Simulation summary

| Compound | Space group | Case | Theory | Remark | Result |
|---|---|---|---|---|---|
| a-InGaZnO$_{4}$ (cooling rate 270 K/ps) | - | Ga atom (bonded to 4 O; 3.39 Å from the defect) at two interstitial H from a split H2 (charge 0; as one H on metal and a hydroxyl; the metals nearest to either H are Zn at 1.7 Å, In at 2.1 Å, Zn at 2.5 Å, Zn at 2.5 Å and In at 2.7 Å) | HSE06 on r2SCAN geometries | such values missed their lab check; a learned potential made the glass | quadrupole coupling C_Q of ⁷¹Ga -17.6 MHz |
| antipolar orthorhombic (Pbca) HfO$_{2}$ co-doped with 12.5 cat.% Sc and 6.25 cat.% W | - | fully relaxed Hf$_{26}$Sc$_{4}$W$_{2}$O$_{64}$ supercell, one special quasi-random structure | HSE06 on r2SCAN+rVV10 geometries | not checked against measurements | energy relative to the polar Pca21 phase -4.0 meV per formula unit |
| shorted metal-ferroelectric-metal structure of Pca2_1 HfO$_{2}$(001) with Ti-terminated TiN(111) as top and bottom electrodes | - | 8 cation planes thick, rock-salt TiN strained to fit the film, abrupt single-domain model, polarization counted from cubic fluorite, with 1 O removed for each outermost cation at its top interface, polarized toward the top interface | RPBE on r2SCAN+rVV10 geometries | the same calculation in HSE06 missed its lab check; electrons in the film probably pin an interface's barrier | electron barrier (interface that the polarization points away from) 0.97 eV; electron barrier (interface that the polarization points toward) 0.32 eV; hole barrier (interface that the polarization points away from) 3.56 eV; hole barrier (interface that the polarization points toward) 4.20 eV |
| gaseous AsCl2(NEt2) | - | name: dichloro(diethylamino)arsine | binary-encounter-Bethe (BEB) theory on G0W0 levels//ωB97X-D3(BJ) | not checked against measurements | electron energy at the peak of the ionization cross section 70 eV |
| a-In-Zn-O (cation ratio In:Zn = 1:2) | - | In atom (bonded to 6 O; to 5 O without the defect; 2.66 Å from the defect) at interstitial H (charge +1; as a hydroxyl; nearest metals Zn at 2.3 Å, Zn at 2.5 Å, In at 2.7 Å, In at 2.7 Å and In at 2.7 Å) | r2SCAN | such values missed their lab check, which had only other elements; a learned potential made the glass | quadrupole coupling C_Q of ¹¹⁵In 286 MHz; field-gradient asymmetry η 0.61 |
| amorphous HfO2 on amorphous In3GaZn2O8 | - | interstitial O (charge -2; 2.7 Å into the amorphous HfO2 from the interface; nearest its centre are O at 0.0 Å, Hf at 2.1 Å and Hf at 2.1 Å) in a stack | PBEsol on HSE06 geometries | atoms' shifts narrowly missed their lab check; one small model of the interface; includes a wider rearrangement of the stack; atoms move off their sites | initial-state Hf 4f binding-energy shift caused by the defect (mean over 2 atoms 2.1 Å from the defect's centre) -0.38 eV; initial-state Hf 4f binding-energy shift caused by the defect (one atom 2.3 Å from the defect's centre) -0.66 eV; initial-state O 1s binding-energy shift caused by the defect (one atom 2.6 Å from the defect's centre, the lower in value of 2 sorts there) -0.47 eV; initial-state O 1s binding-energy shift caused by the defect (one atom 2.6 Å from the defect's centre, the higher in value of 2 sorts there) -0.31 eV; initial-state O 1s binding-energy shift caused by the defect (one atom 2.7 Å from the defect's centre, the lower in value of 2 sorts there) -0.87 eV; initial-state O 1s binding-energy shift caused by the defect (one atom 2.7 Å from the defect's centre, the higher in value of 2 sorts there) -0.42 eV |
| cubic Zn$_{4}$SeS$_{3}$ | P-43m, no. 215 | Ti in an interstitial position, chemically ordered alloy | r2SCAN | - | Bader charge of the Ti atom (defect charge +4) 1.75 e; Bader charge of the Ti atom (defect charge +3) 1.64 e; Bader charge of the Ti atom (defect charge +2) 1.38 e; Bader charge of the Ti atom (defect charge +1) 1.11 e |
| wurtzite ZnO | P63mc | Re on Zn's site, charge +2, spin 3/2, about Cs symmetry, nucleus: Zn with 4 O at 1.90 to 2.15 Å, 3.02 Å from the atom with the most spin | PBEsol on HSE06 geometries | another electronic state than HSE06's | quadrupole coupling eQVzz/h of ⁶⁷Zn 36.5 MHz; net spin on the atom (in its Voronoi cell) 0.017 electrons |